Calculated properties

DFT-r2SCAN predicts that Co2Ni9Zn (space group P4/mmm) has a density of states at the Fermi energy of 0.75 per eV per atom.